First-principles data

| Compound | Case | Method | Remark | Result |
|---|---|---|---|---|
| O vacancy with added F near the amorphous Al2O3/amorphous SiO2 interface | depth in a-Al2O3 = 5.2 Å, relative to interface 1 | r2SCAN | one site in one model; a nearby site is lower; a lower state of another sort isn't counted; includes a wider rearrangement of the stack; a lower structure may be missing; not checked against measurements | binding energy (positive if bound) relative to interstitial F 5.1 Å into the amorphous Al2O3 (Fermi level at the VBM of amorphous Al2O3) 1.51 eV; binding energy (positive if bound) relative to interstitial F 5.1 Å into the amorphous Al2O3 (Fermi level at mid-gap of amorphous Al2O3) 1.51 eV |
| β-Si3N4(0001) covered with NH2 (6.0 nm⁻²) and NH (6.0 nm⁻²) | band of the symmetric C-H stretch of CH3 bonded to N (mixed with the C-H stretch of CH2 bonded to C and N; one mode per cell) at the reacting site before the step N-Hf(NH2)(NEtMe)2* + NH3 → N-Hf(NH2)2(NEtMe)* + HNEtMe (earlier: Hf(NEtMe)4 binds at N-H and loses NEtMe as HNEtMe, then NH3 replaces the grafted group's NEtMe with NH2, releasing HNEtMe), computational cell 1.5 nm² in area | r2SCAN+rVV10 | such values missed their lab check in r2SCAN+rVV10 | harmonic wavenumber 2920 cm-1; anharmonic wavenumber (Morse estimate) 2780 cm-1 |